Calculated properties

r²SCAN molecular dynamics gives the recoil ejection of O from the surface of initially bare cubic TaN(100), then modified (N replaced by O: 5.2 per nm²) (kick along the outward normal to the O atom, which has 2 O-Ta bonds to the surface and is outermost, 0.77 nm² cell at 0 K, one trajectory after a recoil of 9.127 eV) a maximum force opposing ejection of the O atom of 5.97 eV/Å, an upward shift of the oxygen atom where the force is largest of 0.71 Å, an ejection angle from the surface normal as the O clears the surface of 30 °, a kinetic energy of the outgoing oxygen atom transverse to the surface normal as it comes free of 0.24 eV, a slab kinetic energy at the moment of O escape of 0.47 eV and a max. displacement in the slab as the O gets clear of 0.18 Å.
r²SCAN molecular dynamics predicts that the recoil ejection of O from the surface of Pt(111), with a quarter layer of O in fcc hollows (2×2) (kick along the outward normal to the O atom, which has 3 O-Pt bonds to the surface and is outermost, 1.07 nm² cell at 0 K, one trajectory after a recoil of 4.428 eV) has a maximum force opposing ejection of the O atom of 4.18 eV/Å, an upward shift of the oxygen atom where the force is largest of 0.71 Å, an ejection angle from the surface normal as the O clears the surface of 5 °, a kinetic energy of the outgoing oxygen atom transverse to the surface normal as it comes free of 0.00 eV, a slab kinetic energy at the moment of O escape of 0.28 eV and a max. displacement in the slab as the O gets clear of 0.14 Å.